Relaxed structures from a DFT study of the reaction BH3* → BH2* + H* on Ir(111) precovered with 3.1 acac per nm²

They can include metastable forms and reference structures, such as a clean host or a free molecule. Learned potentials proposed many of the starting structures, and made any amorphous part.

A slab (C25H35Ir150O10), relaxed in rev-vdW-DF2 with the first 100 atoms held:
220
Lattice="13.643 0 0 -6.8215 11.8152 0 0 0 30" pbc="T T F"
Ir 1.364 0.788 6
Ir 4.093 0.788 6
Ir 6.821 0.788 6
Ir 9.55 0.788 6
Ir 12.279 0.788 6
Ir 0 3.151 6
Ir 2.729 3.151 6
Ir 5.457 3.151 6
Ir 8.186 3.151 6
Ir 10.914 3.151 6
Ir -1.364 5.514 6
Ir 1.364 5.514 6
Ir 4.093 5.514 6
Ir 6.822 5.514 6
Ir 9.55 5.514 6
Ir -2.729 7.877 6
Ir 0 7.877 6
Ir 2.729 7.877 6
Ir 5.457 7.877 6
Ir 8.186 7.877 6
Ir -4.093 10.24 6
Ir -1.364 10.24 6
Ir 1.364 10.24 6
Ir 4.093 10.24 6
Ir 6.822 10.24 6
Ir 0 0 8.228
Ir 2.729 0 8.228
Ir 5.457 0 8.228
Ir 8.186 0 8.228
Ir 10.914 0 8.228
Ir -1.364 2.363 8.228
Ir 1.364 2.363 8.228
Ir 4.093 2.363 8.228
Ir 6.822 2.363 8.228
Ir 9.55 2.363 8.228
Ir -2.729 4.726 8.228
Ir 0 4.726 8.228
Ir 2.729 4.726 8.228
Ir 5.457 4.726 8.228
Ir 8.186 4.726 8.228
Ir -4.093 7.089 8.228
Ir -1.364 7.089 8.228
Ir 1.364 7.089 8.228
Ir 4.093 7.089 8.228
Ir 6.821 7.089 8.228
Ir -5.457 9.452 8.228
Ir -2.729 9.452 8.228
Ir 0 9.452 8.228
Ir 2.729 9.452 8.228
Ir 5.457 9.452 8.228
Ir 0 1.575 10.456
Ir 2.729 1.575 10.456
Ir 5.457 1.575 10.456
Ir 8.186 1.575 10.456
Ir 10.914 1.575 10.456
Ir -1.364 3.938 10.456
Ir 1.364 3.938 10.456
Ir 4.093 3.938 10.456
Ir 6.822 3.938 10.456
Ir 9.55 3.938 10.456
Ir -2.729 6.301 10.456
Ir 0 6.301 10.456
Ir 2.729 6.301 10.456
Ir 5.457 6.301 10.456
Ir 8.186 6.301 10.456
Ir -4.093 8.665 10.456
Ir -1.364 8.665 10.456
Ir 1.364 8.665 10.456
Ir 4.093 8.665 10.456
Ir 6.821 8.665 10.456
Ir -5.457 11.027 10.456
Ir -2.729 11.027 10.456
Ir 0 11.027 10.456
Ir 2.729 11.027 10.456
Ir 5.457 11.027 10.456
Ir 1.364 0.788 12.684
Ir 4.093 0.788 12.684
Ir 6.821 0.788 12.684
Ir 9.55 0.788 12.684
Ir 12.279 0.788 12.684
Ir 0 3.151 12.684
Ir 2.729 3.151 12.684
Ir 5.457 3.151 12.684
Ir 8.186 3.151 12.684
Ir 10.914 3.151 12.684
Ir -1.364 5.514 12.684
Ir 1.364 5.514 12.684
Ir 4.093 5.514 12.684
Ir 6.822 5.514 12.684
Ir 9.55 5.514 12.684
Ir -2.729 7.877 12.684
Ir 0 7.877 12.684
Ir 2.729 7.877 12.684
Ir 5.457 7.877 12.684
Ir 8.186 7.877 12.684
Ir -4.093 10.24 12.684
Ir -1.364 10.24 12.684
Ir 1.364 10.24 12.684
Ir 4.093 10.24 12.684
Ir 6.822 10.24 12.684
Ir -0.008 0.012 14.923
Ir 5.45 0.005 14.95
Ir -1.356 2.372 14.907
Ir 1.353 2.37 14.924
Ir 4.082 2.355 14.901
Ir 6.803 2.356 14.884
Ir 9.555 2.384 14.894
Ir -2.732 4.74 14.932
Ir -0.003 4.72 14.911
Ir 2.726 4.714 14.908
Ir 5.436 4.716 14.882
Ir 8.189 4.737 14.903
Ir -4.093 7.088 14.91
Ir -1.372 7.106 14.927
Ir 1.37 7.088 14.881
Ir 4.102 7.1 14.89
Ir 6.821 7.091 14.909
Ir 8.163 9.448 14.93
Ir -2.722 9.476 14.942
Ir 0.007 9.46 14.909
Ir 2.74 9.457 14.894
Ir 5.452 9.452 14.897
Ir -4.12 11.8 14.938
Ir 1.363 11.808 14.895
Ir 4.077 11.808 14.907
Ir 8.209 1.595 17.033
Ir 10.886 1.558 17.049
Ir 6.813 3.937 17.03
Ir -0.004 1.585 17.114
Ir 2.718 1.573 17.09
Ir 5.527 1.602 17.097
Ir -1.359 3.941 17.135
Ir 9.548 3.906 17.131
Ir 1.393 3.966 17.098
Ir 5.435 6.244 17.052
Ir -2.699 6.307 17.114
Ir 0.036 6.337 17.056
Ir 2.757 6.303 17.072
Ir 8.188 6.277 17.149
Ir 1.428 8.619 17.059
Ir 6.83 8.58 17.092
Ir -4.087 8.676 17.059
Ir -1.337 8.664 17.14
Ir -5.504 10.993 17.135
Ir -2.755 11.038 17.137
Ir 0.022 11.017 17.129
Ir 2.722 11.012 17.111
Ir 5.428 11.043 17.103
Ir 4.109 3.889 17.239
Ir 4.123 8.666 17.219
C 3.054 1.795 19.137
O 5.422 2.091 19.097
O 6.327 8.382 19.066
C 5.11 9.046 19.136
C 5.411 10.574 19.136
C 4.235 2.816 19.154
O 1.229 4.173 19.241
C 0.055 10.921 19.239
O -0.286 1.681 19.293
C -1.164 3.933 19.301
O 9.258 3.937 19.281
C 8.321 6.155 19.297
O -2.935 6.501 19.25
O -1.053 8.778 19.268
O -5.826 10.957 19.258
O -2.923 11.329 19.257
O 2.438 11.258 19.389
C 9.545 6.962 19.517
H -0.808 11.553 19.531
H 2.174 2.227 19.634
C 0.094 4.645 19.569
C -1.155 2.517 19.683
H -2.02 4.466 19.725
H 7.446 6.65 19.736
H 4.597 11.099 19.653
C 3.452 0.541 19.823
C 8.509 4.795 19.817
C -0.288 9.598 19.826
C 6.704 10.842 19.823
C 1.284 11.568 19.772
H 5.022 4.577 20.123
H 4.057 7.446 20.13
H -3.396 8.91 20.122
H 8.457 8.685 20.2
H 7.38 1.663 20.264
C 4.233 3.83 20.287
H 3.266 4.347 20.333
H 0.975 6.44 20.326
H -0.832 6.454 20.278
C -4.209 8.209 20.348
C 4.255 8.518 20.277
H 3.301 9.06 20.313
C 0.063 5.846 20.469
H 10.55 2.637 20.573
H 11.301 1.009 20.669
C 11.488 2.087 20.719
C 7.932 0.852 20.774
H 6.939 3.838 20.878
H 8.897 1.219 21.137
C 7.848 4.417 21.112
H 4.78 8.65 21.244
H 1.265 9.037 21.176
C 0.185 9.259 21.212
C 3.425 0.504 21.326
H 4.418 3.323 21.256
C 6.721 10.859 21.328
H -4.129 7.903 21.412
H 0.024 5.493 21.519
H 7.296 0.529 21.615
H -0.346 8.383 21.6
H 4.349 0.99 21.686
H 2.579 1.08 21.723
H 11.885 2.341 21.72
H 8.511 3.769 21.703
H 7.552 5.299 21.695
H 6.802 9.813 21.673
H -3.418 11.284 21.692
H 5.789 11.269 21.737
H -6.058 11.416 21.706
H 0.052 10.114 21.893
